Pd₂Te₃ (R3̄), neutral V_Pd center (8-fold site), 40 atoms per supercell
functional: rev-vdW-DF2
N(E) within ~0.4 eV of E_F: 0.519 states/eV per atom

Pt12Ni3Cu (P4/mmm)
functional: PBEsol
N(E) within ~0.4 eV of E_F: 1.344 states/eV per atom
spin polarization near E_F: -21.42 %
Voigt–Reuss–Hill shear modulus: 99.13 GPa
modulus of elasticity (Hill average): 264.8 GPa
second-order elastic constant C11: 365.4 GPa
second-order elastic constant C12: 217.8 GPa

rock-salt ScP (Fm3̄m), Se_P center, 1 of 27 replaced
functional: HSE06
N(E) within ~0.4 eV of E_F: 0.087 states/eV per atom

W₉NiSi₆ (C2), neutral V_Si center (next to 2 Si and 8 W), 32 atoms per supercell
functional: optPBE-vdW
N(E) within ~0.4 eV of E_F: 0.494 states/eV per atom

NbNi₆In (P4/mmm)
functional: r2SCAN
N(E) within ~0.4 eV of E_F: 0.421 states/eV per atom

Hf₂ZrIrAu₂Al₃ (Amm2), Na_Zr center, 1 of 4 replaced
functional: LDA
N(E) within ~0.4 eV of E_F: 0.565 states/eV per atom

TiRhCu (I4mm), neutral Ti vacancy, 27-atom cell
functional: HSE06
N(E) within ~0.4 eV of E_F: 0.340 states/eV per atom

LaW8C9 (R3m), close pair
functional: HISS
N(E) within ~0.4 eV of E_F: 0.212 states/eV per atom

Pt₄Ni₈Al₁₁Ga (I4/mmm)
functional: HISS
N(E) within ~0.4 eV of E_F: 0.281 states/eV per atom

Pd₅CuSn₂ (Pbam)
functional: TM
N(E) within ~0.4 eV of E_F: 0.367 states/eV per atom

V₂PdAuS₄ (P3̄m1), Mn_V center, 1 of 8 replaced
functional: r2SCAN
N(E) within ~0.4 eV of E_F: 0.417 states/eV per atom

Hf2CoSi2 (C2/m)
functional: SG4
N(E) within ~0.4 eV of E_F: 0.592 states/eV per atom